Simulation summary

HSE06 gives BaCdO$_{2}$ (P3$_{1}$21, No. 152) a calculated VBM–CBM gap of 3.0 eV.
PBEsol predicts that PbZn$_{2}$HgSe$_{2}$Te$_{2}$ (Cm, No. 8) has a hole effective mass (harmonic mean over directions) of 0.684 m₀, a Hill-averaged shear modulus G$_{H}$ of 10.91 GPa, a Young's modulus (Voigt–Reuss–Hill average) of 29.21 GPa, a Poisson's ratio (Hill) of 0.339 and a longitudinal acoustic velocity (polycrystalline average) of 2.553 km s⁻¹.